Computed values

At the optB86b-vdW on r²SCAN geometries level, interstitial Ru in MoSi2 (space group I4/mmm) (remark: not checked against measurements; may not be converged with the cell's size) shows a solution energy (against bulk Ru) of 5.08 eV. According to PBEsol on r²SCAN geometries, Be interstitial in a-Si3N4 (charge state q = 0, lowest-energy site per supercell, averaged over supercells) (remark: not checked against measurements; a learned potential made the glass; the guest binds to a flaw of the glass in some cells) has a solution energy (against bulk Be) of -0.60 eV and a solution energy (against a free Be atom) of -4.59 eV. At the optB86b-vdW on r²SCAN geometries level, a Zn atom occupying a C lattice site (Zn_C) in cubic TiC (titanium carbide) (space group Fm-3m, #225) (rich conditions defined by equilibrium with the elemental solids or by vacancy formation energies falling to zero, other intermetallic or compound phases disregarded) (remark: not checked against measurements) shows a solution energy (Ti-rich, Zn from bulk Zn) of 2.50 eV and a solution energy (C-rich, Zn from bulk Zn) of 3.36 eV. According to PBEsol on r²SCAN geometries, an interstitial K in organosilicate glass (SiCOH) where methyl groups number one-third of the Si atoms (charge state +1, E_F at midgap, averaged over the lowest-energy site of each cell) (remark: not checked against measurements; the glass is a bond-switching model) has a solution energy (against bulk K) of -1.74 eV and a solution energy (against a free K atom) of -2.67 eV. At the r2SCAN meta-GGA level, Mo interstitial in a-Nb2O5 (charge state +4, E_F at midgap, averaged over the lowest-energy site of each cell) (remark: not checked against measurements; a learned potential made the glass; charge or spin leaves the guest in some cells) shows a solution energy (against bulk Mo) of -3.66 eV and a solution energy (against a free Mo atom) of -9.27 eV. According to RPBE on r²SCAN geometries, a Li atom occupying a Sc lattice site (Li_Sc) in cubic intermetallic Al3Sc (space group Pm-3m, #221) (remark: not checked against measurements) has a solution energy (against bulk Li and bulk Sc) of 1.47 eV. At the RPBE on r²SCAN geometries level, a Ti atom occupying a Si lattice site (Ti_Si) in tetragonal WSi2 (tungsten silicide) (space group I4/mmm, #139) (rich conditions defined by equilibrium with the elemental solids or by vacancy formation energies falling to zero, other intermetallic or compound phases disregarded) (remark: not checked against measurements; may not be converged with the cell's size) shows a solution energy (W-rich, Ti from bulk Ti) of 0.46 eV and a solution energy (Si-rich, Ti from bulk Ti) of 0.91 eV. At the RPBE on r²SCAN geometries level, a Cu interstitial defect (Cu_i) in orthorhombic MoN (molybdenum nitride) (space group Pnma, #62) (remark: not checked against measurements; the perfect host can distort, which makes this less sure) shows a solution energy (against bulk Cu) of 6.36 eV. At the r2SCAN meta-GGA level, a Cl interstitial defect (Cl_i) in cubic TiN (titanium nitride) (space group Fm-3m, #225) (energetically most favorable site, Cl from gaseous Cl2 dislodges N and takes its place, 6 Ti and 6 N around Cl, host N moved off regular sites) (remark: not checked against measurements; the small cell strains the interstitial, raising its energy) shows a solution energy (without zero-point energy) of 8.44 eV and a solution energy (with zero-point energy) of 8.49 eV. According to r²SCAN+rVV10, one CO molecule in Si36N22C28H54 model of a-SiCN:H at 39 at% H (lowest-energy interstitial site of one cell, centre 2.96 Å from the nearest pristine host atom, shortest contact with the host C···H 2.66 Å) (remark: not checked against measurements; the glass is a bond-switching model; for the intact gas, which may also react with the glass) has a solution energy (from the free gas, negative if bound) of -0.37 eV and a zero-point correction to the solution energy of 0.02 eV. According to RPBE on rescaled r²SCAN geometries, a N interstitial defect (N_i) in orthorhombic RhSi (rhodium silicide) (space group Pnma, #62) (lowest-energy site, N coordinated by 3 Si and 1 Rh, relative to gas-phase N2) (remark: not checked against measurements) has a solution energy (without zero-point energy) of 2.36 eV and a solution energy (with zero-point energy from r2SCAN) of 2.40 eV. According to r2SCAN meta-GGA, W interstitial in a-Ta36Si14N50 (seeded in the largest open-volume sites and relaxed, site-averaged) (remark: not checked against measurements; a learned potential made the glass; the glass settled further at some sites) has a solution energy (against bulk W) of 1.33 eV.